{"formula": "low quartz (SiO₂)", "case": "iridium incorporated on the silicon sublattice (IrSi), charge +2, spin 1/2, about C2 symmetry, nucleus: Ir with 4 O at 1.77 to 1.80 Å, part of the defect and with the most spin", "xc": "DD-PBE0 on HSE06 geometries", "remark": "transition-metal guests' couplings missed their lab check; the orbital term is left out, and may be large; the isotropic part lacks core polarization", "axial ¹⁹³Ir hyperfine coupling b (A∥ = a + 2b) [MHz]": -16.3}